DFT results

Calculations on TbRu2B2 [I4/mmm] (uniaxially strained by -1.5% along [110], zero transverse strain) with HSEsol yield a density of states within about 0.2 eV of the Fermi energy of 0.271 states/eV per atom, a spin polarisation near the Fermi level of 8.88 % and a highest spin magnetic moment among all atomic sites of 6.053 Bohr magnetons. With DFT-HSE06, we obtain for In3Bi2 [P-3m1] a density of states within about 0.2 eV of the Fermi energy of 0.335 states/eV per atom. With r²SCAN+D3(BJ)-ATM+SOC, we obtain for Au5Sn [R32] (-0.75% uniaxial strain along [0001]) a density of states within about 0.2 eV of the Fermi energy of 0.270 states/eV per atom. Calculations on NiCuSb2 [P-3m1] (-1% biaxial strain in the (11-20) plane) with DFT-r2SCAN yield a density of states within about 0.2 eV of the Fermi energy of 0.356 states/eV per atom, a ⟨v$_F$⟩ of 7.702 10⁵ m/s, an energy difference ΔE with respect to the unstrained lattice of 1.899 meV atom⁻¹ and a half-trace of the in-plane stress tensor (compression negative) of -1.690 GPa. Calculations on Sr$_2$YScPt$_4$Zn$_2$ [C222] with AM05 yield a density of states within about 0.2 eV of the Fermi energy of 0.478 states/eV per atom. With LAK, we obtain for Zr$_2$As$_2$O [C2/m] a density of states within about 0.2 eV of the Fermi energy of 0.153 states/eV per atom. Calculations on Pt$_4$Pd$_3$Si [I4/mmm] (+1.12% shear strain between [110] and [001]) with TASK yield a density of states within about 0.2 eV of the Fermi energy of 0.924 states/eV per atom. With DFT-HSE06, we obtain for BaAuInGa$_2$ [Imm2] (on the lattice of BaZnInGa2) a density of states within about 0.2 eV of the Fermi energy of 0.345 states/eV per atom. Calculations on TiV$_2$CN$_2$ [P$\bar{3}$m1] with HSEsol yield a density of states within about 0.2 eV of the Fermi energy of 0.385 states/eV per atom. With LDA (VWN), we obtain for Sn$_2$TiTe$_6$ [C2/m] a density of states within about 0.2 eV of the Fermi energy of 0.690 states/eV per atom. With DFT-HSE06, we obtain for SnSi$_5$C$_2$ [Amm2] a density of states within about 0.2 eV of the Fermi energy of 0.187 states/eV per atom, a Voigt–Reuss–Hill shear modulus of 46.67 GPa, a VRH Young's modulus of 123.7 GPa, a VRH Poisson's ratio of 0.325, an empirically predicted hardness H$_V$ of 7.047 GPa and a polycrystalline longitudinal sound velocity of 6.944 km s⁻¹. Calculations on Ni$_5$PTe$_2$ [I4/mmm] with DFT-r2SCAN yield a density of states within about 0.2 eV of the Fermi energy of 0.576 states/eV per atom.